Crystal & Symmetry & Functional & Result & measured \\
\hline
ZnAl$_{2}$Se$_{4}$ & No. 98 & r²SCAN & volumetric mass density 3.86 g cm⁻³; E$_{compound}$ − E$_{competing}$ phases 85 meV atom⁻¹; cohesion energy 3.59 eV/atom & ZnAl2Se4 (chalcopyrite type, I-4): density = 4.37 g/cm³ \\
Co4Ga & I4/m & r²SCAN & volume per atom 11 Å^3/atom & - \\
Ge$_{2}$IrO$_{6}$ & No. 14 & r²SCAN & calculated E$_{g}$ (direct) 0.36 eV & - \\
Ag$_{2}$GaBO$_{4}$ & No. 2 & r²SCAN & volume per atom 11 Å^3/atom & - \\